First-principles data

- Cd5TeS4 (space group R3m): r2SCAN+rVV10 calculated bandgap 0.15 eV; vs lab value: CdS0.8Te0.2 (alloy, wurtzite, P63mc): optical gap 2.0 eV (film, direct allowed transition, optical transmission)
- PbBPO5 (space group P3121): r²SCAN calculated bandgap 5.02 eV
- Na2Ge3P3 (space group C2/m): r²SCAN calculated bandgap 1.39 eV
- Pr2SnS5 (space group Pbam): r²SCAN (remark: 4f levels left out) calculated bandgap 0.16 eV
- ZnBeS2 (space group Cm): r²SCAN calculated bandgap 3.49 eV
- AgCrF5 (space group C2/m): r2SCAN+U calculated bandgap 0.49 eV
- Tb3OsO7 (space group Cmcm): r²SCAN (remark: 4f levels left out) calculated bandgap 1.28 eV
- Ti5CN4 (space group R-3m): r²SCAN calculated bandgap 0.00 eV